Computed values

We ran r2SCAN on Mn2Fe2Ni2GaAl (P-4m2) and found that its magnetisation is 0.78 T and its spin polarisation at Fermi level is 34 %.
We ran r2SCAN on MnRhTiSe4 (Cm) and found that its magnetisation is 0.34 T and its spin polarisation at Fermi level is -62 %.
We ran r2SCAN on La5Sn4 (Pnma) and found that its magnetisation is 0.031 T and its spin polarisation at Fermi level is -24 %.
When NpPb₂LiTe₄ (P2/m, No. 10) is calculated with r2SCAN+rVV10, the magnetisation is 0.18 T.
When BiMn (P63/mmc) is measured, the saturation magnetisation is 0.779 T (NiAs type, 290 K). We ran r2SCAN on low-temperature phase BiMn and found that its magnetisation is 0.95 T and its spin polarisation at Fermi level is 24 %.
When RhNi₂Hf (P4/mmm, No. 123) is calculated with r2SCAN, the magnetisation is 0.15 T and the spin polarisation at Fermi level is -67 %.
When Al₃EuLaO₇ (P2₁, No. 4) is calculated with r2SCAN, the magnetisation is 0.50 T.
We ran r2SCAN on Cr4GaC2P (P-6m2) and found that its magnetisation is 0.022 T and its spin polarisation at Fermi level is 76 %.
We ran r2SCAN on Pt₄Co₃W₂ (C2/m, No. 12) and found that its magnetisation is 0.021 T and its spin polarisation at Fermi level is -48 %.
We ran r2SCAN+rVV10 on Pa₂AgRb₂Se₆ (C2/m, No. 12) and found that its magnetisation is 0.033 T.
When Ni0.2Co0.8 (alloy, hcp, P63/mmc) is measured, the saturation magnetisation is 1.635 T. We ran r2SCAN on NiCo₄ (I4/m, No. 87) and found that its magnetisation is 1.76 T and its spin polarisation at Fermi level is -71 %.
We ran r2SCAN on GaZnF₆ (R3̄, No. 148) and found that its magnetisation is 0.13 T.
When Co4Ni4Ir (I4/mmm) is calculated with r2SCAN, the magnetisation is 1.31 T and the spin polarisation at Fermi level is -67 %.
When Pt₅CrSb (P4/mmm, No. 123) is calculated with r2SCAN, the magnetisation is 0.34 T and the spin polarisation at Fermi level is 72 %.
When Zr6SnBi (Pm-3) is calculated with r2SCAN, the magnetisation is 0.018 T and the spin polarisation at Fermi level is -5 %.
When Cs2NiCo3F12 (C2/m) is calculated with r2SCAN+U, the magnetisation is 0.13 T.